- Bi1 Mn1 S3 Sb1 Se1 (Cmc2_1): r2SCAN+rVV10 exfoliation energy 29.6 meV/Å², exfoliation energy without the dispersion term 13.3 meV/Å²
- Ba2 O10 Sn3 Sr2 (Cmce): HSE06 computed least direct gap 3.34 eV, computed band gap with spin-orbit coupling 3.30 eV
- Al6 Fr1 Li2 Sb3 Te6 (P-4m2): r2SCAN+D4 shear modulus 19 GPa, Young's modulus 48 GPa
- B1 Cu1 S1 Se1 (Pna2_1): HSE06 computed least direct gap 3.04 eV, computed band gap with spin-orbit coupling 2.76 eV